formula  space group  system  theory  remark  result  experiment
CdGeI₄  P2/m  -  vdW-DF3-opt2  -  atomic volume 35.7 A^3/atom  -
HgGa4P4Se  R3m  +1.5% biaxial strain in the (0001) plane  r²SCAN+D3(BJ)  -  calculated direct band gap 1.237 eV  -
BaPd4O8  R-3m  on the lattice of BaNi4O8  AM05+U  doubtful: a missing or small moment may come from starting with too little spin, or none  density of states within about 0.4 eV of the Fermi energy 0.661 states/eV per atom  -
NaBO₂  Cmc2₁  -  DFT-r2SCAN  -  lowest q = 0 optical phonon frequency ν_opt (minus sign if imaginary) 47.06 cm-1  -
Nb₃Mo₅  P4/mmm  -  DFT-PBEsol  -  bulk elastic modulus 245 GPa  -
CuGaGe  F-43m  -  vdW-DF3-opt2  -  lowest q = 0 optical phonon frequency ν_opt (minus sign if imaginary) 138.2 cm-1  -
NiAs-type TiAs  P6₃/mmc  [112̄0], [11̄00] shear strain component = +1.5%  rev-vdW-DF2  -  density of states within about 0.2 eV of the Fermi energy 0.826 states/eV per atom; average Fermi velocity 2.900 10⁵ m/s; strain energy per atom 0.646 meV per atom; σ_shear 0.776 GPa  -
Li2PtSn  F-43m  -  DFT-r2SCAN  -  formation energy -0.69 eV atom⁻¹  -
Si₄C₃Ge  I4̄2m  under uniaxial strain of +1% in the [110] direction  DFT-r2SCAN  -  strain energy per atom 1.313 meV per atom; axial stress under uniaxial loading (tensile positive) 3.386 GPa  -
CrCuO₂  Cmcm  +3% axial strain along [100] at fixed cross-section  DFT-r2SCAN  -  calculated VBM–CBM gap 1.96 eV  unstrained CrCuO2 (R-3m): band gap = 3.2 eV
InY₃N  Pm3̄m  -  DFT (LDA)  -  atomic volume 20.9 A^3/atom  -
ordered W₀.₇₅Mo₀.₂₅  P4/mmm  -  DFT-r2SCAN  -  θ_D from elastic constants 394.5 K  -
Mg2Hg3S5  R-3m  -  r²SCAN+SOC  -  formation energy -0.70 eV atom⁻¹  -
Al₃YO₆  R3̄  -  DFT-r2SCAN  -  average electronic part of the relative permittivity 3.237; long-wavelength index of refraction (isotropic average) 1.799; double refraction (n_e − n_o) -0.102  -
Ir₂CoV₃  C2/m  -  DFT-r2SCAN  -  formation energy -0.39 eV atom⁻¹  -
Mn₂EuP₂  P3̄m1  -  DFT-PBEsol  -  density of states within about 0.2 eV of the Fermi energy 0.845 states/eV per atom; spin polarization P close to the Fermi level 38.19 %; largest atomic spin magnetic moment 6.571 μB  -
CaIn2Te4  Cccm  -  DFT-PBEsol  -  effective mass of electrons 0.27 m₀  -
Ti₂TaZr  Fm3̄m  -  DFT-r2SCAN  -  formation energy 0.15 eV atom⁻¹  -
SrGe₂Br₅Cl  Cm  -  PET-OMAD-S (machine-learned potential)  without LO-TO splitting  highest optical phonon frequency at Γ 192 cm-1  -
SnCdNa₂S₄  I4̄  [110], [001] shear strain component = +3.38%  r²SCAN+D3(BJ)  -  average electronic part of the relative permittivity 4.156; long-wavelength index of refraction (isotropic average) 2.039  -
ordered Ba₀.₂₅Ca₀.₇₅Se  Pm3̄m  -  PET-OMAD-S (machine-learned potential)  -  G_VRH 28.25 GPa; Hill-averaged Young's modulus 70.91 GPa; max. Γ phonon freq. (computed cell) 191.2 cm-1; ΔE_mix vs. Fm3̄m BaSe and Fm3̄m CaSe 93.18 meV per atom; isotropic Poisson ratio (VRH) 0.255; longitudinal acoustic velocity (polycrystalline average) 4.529 km/s  -
PbGe₂  I4₁/amd  -  PET-MAD-S 1.6 (machine-learned potential)  metallic, and in good metals electrons carry most of the heat; the lattice part leaves out scattering by electrons, so may be too high  lowest q = 0 optical phonon frequency ν_opt (minus sign if imaginary) 35.90 cm-1; lattice thermal conductivity at 300 K, averaged over x, y and z 11.54 W/(m·K); basal-plane (⊥ c) lattice thermal conductivity at T = 300 K 12.99 W/(m·K); c-axis lattice thermal conductivity at 300 K 8.636 W/(m·K); direction-averaged lattice contribution to the thermal conductivity at 300 K with every element isotopically pure 11.84 W/(m·K)  -
ordered Mg₀.₅Cd₀.₅O  R3m  -  MACE-MPA-0 (machine-learned potential)  -  atomic volume 14.5 A^3/atom  -
CdZn₃Au₄La₂  C222  -  DFT-PBEsol  -  formation energy -0.54 eV atom⁻¹  -
HfTiB4  P6/mmm  -  PET-OMAD-S (machine-learned potential)  -  atomic volume 9.1 A^3/atom  -
Zn₄Ca₄Si₃Ge  Imm2  -  DFT-r2SCAN  -  density of states within about 0.4 eV of the Fermi energy 0.237 states/eV per atom; max. Γ phonon freq. (computed cell) 334.9 cm-1; ΔE_mix vs. P63/mmc CaZnSi and P63/mmc CaZnGe 0.239 meV per atom  -
AlSc₂YN₄  R3m  -  DFT-PBEsol  doubtful: the gap is so narrow that the bands may be crossed or inverted  calculated VBM–CBM gap 0.11 eV  -
Cs3AgF6  P-1  at 4 GPa  DFT-HSE06  doubtful: the cells may be in different spin or electronic states, so their differences needn't come from the stated change  atomic volume 20.1 A^3/atom  -
ordered Sn₀.₅Ge₀.₂₅Si₀.₂₅  Pmm2  under uniaxial strain of -1.5% in the [010] direction  SCAN  -  density of states within about 0.2 eV of the Fermi energy 0.047 states/eV per atom  -
Nb2Ru3Co  R-3m  -  DFT-HSE06  -  bulk elastic modulus 284 GPa  -
Zn₂CdMgO₄  I4̄m2  (001) biaxial strain, ε = +2%  DFT-r2SCAN  -  strain along the (001) plane normal -1.829 %  -
AuLuGe  P6₃mc  under uniaxial strain of +1% in the [11̄00] direction  DFT-PBEsol  -  strain averaged over the two transverse directions -0.359 %  -